r²SCAN+rVV10 predicts that LiMn$_2$FeTe$_4$ (lithium manganese iron telluride) (No. 121) has a modulus of rigidity (G) of 10 GPa and a modulus of elasticity in tension of 28 GPa.

r²SCAN+rVV10 gives ScMn3P3 (Cm) a computed E$_{gap}$ of 0.0 eV.

r²SCAN gives LiCaSeI (No. 186) a magnetization M of 0.0 μ_B/atom.

r²SCAN+rVV10 predicts that GaHfSbO$_6$ (No. 150) has a formation energy from the elements of -2.5 eV atom⁻¹.